Simulation summary

[HSE06] Mn2AsPSe8 in P-1, No. 2 (remark: doubtful: it includes the strain energy of another functional's geometry): alloy formation enthalpy from the C2/m parent compounds MnAsSe4 and MnPSe4 = 0.375 meV atom⁻¹